Formula & System & Method & Remark & Activation energy from the adsorbed state [eV] & ΔE‡ relative to separated reactants [eV] & Overall barrier E$_b$ (biggest climb from any state to a downstream state, up to and including desorption) [eV] \\
\hline
NH$_2$-functionalized Si(100)-(2×1) with one NH$_2$/H pair on each dimer, identically oriented throughout the row & reaction N-H* + SiH2(NEt2)2 → N-SiH2(NEt2)* + HNEt2 (first ligand exchange), 1.18 nm² cell & HSE06-D3(BJ)//r²SCAN+rVV10 & r2SCAN+rVV10 missed its lab check on barriers; a higher saddle may lie on the way; crowded by its periodic images & 1.05 & 0.29 & 1.05 \\